DFT results

With HSE06+D3(BJ), we obtain for triclinic AsHg2I2 (P-1, no. 2) (remark: doubtful) an electron effective mass of 0.36 m₀. With r2SCAN+SOC, we obtain for Hf2ZrAlC4 (Pmmm) a formation energy of -0.62 eV atom⁻¹. Calculations on antiperovskite AlCTi3 with optB88-vdW yield a cell volume per atom of 14.5 Å^3/atom. With r2SCAN+D3(BJ)-ATM, we obtain for monoclinic LiTa2NbO8 (lithium tantalum niobium oxide) (Cm, no. 8) (remark: doubtful) an electron effective mass of 2.88 m₀. Calculations on hexagonal Nb-Au compound NbAu2 (P6/mmm, no. 191) (4 GPa) with LAK yield a near-Fermi-level density of states (DOS, window half-width ≈ 0.2 eV) of 0.284 states/eV per atom and an avg. Fermi velocity vF of 6.638 10⁵ m/s. Calculations on β-selenious anhydride (under biaxial strain of -1.6% in the (001) plane) with GW (G0W0@r2SCAN) yield a calculated VBM–CBM gap of 5.75 eV. Calculations on hexagonal HfCuGe (hafnium copper germanide) (P-6m2, no. 187) with hybrid DFT (HSE06) yield a calculated VBM–CBM gap of 0.00 eV. With rVV10, we obtain for tetragonal ordered Ta0.5Nb1.5Se (P4mm, no. 99) (biaxially strained by +3% in the (001) plane, cell otherwise fixed) a minimum optical phonon frequency ω_min at the Γ point (imaginary modes negative) of 45.99 cm^-1.